Calculated properties

We ran DFT (r2SCAN) on fluorine substituting for oxygen (site 3 of 4) in ordered Zr0.25Hf0.75O2 in P2/m, no. 10 (substituted fraction x = 1/16) and found that its lattice constant a is 4.884 Å, its lattice constant b is 3.219 Å, its lattice constant c is 9.776 Å, its mean distance from the doped site to its 3 nearest neighbours is 2.273 Å and its change in volume per atom is 1.319 %.
When tin disulfide (SnS2) in I-42d, no. 122 is calculated with DFT (PBE), the lattice constant a is 6.139 Å and the lattice constant c is 9.852 Å.
When IrAgTe4 in P2_1/c, no. 14 is calculated with DFT (PBEsol), the lattice constant a is 6.739 Å, the lattice constant b is 6.590 Å, the lattice constant c is 6.593 Å, the density is 9.198 g/cm³, the mean distance to the nearest neighbour is 2.671 Å and the β of the conventional cell is 92.00 °.
We ran PBE+D3(BJ) on Ge substituting for P in BPS4 in I222 (25% Ge) and found that its lattice constant a is 5.299 Å, its lattice constant b is 5.257 Å, its lattice constant c is 9.119 Å, its mean distance from the doped site to its 4 nearest neighbours is 2.218 Å and its change in volume per atom is 0.581 %.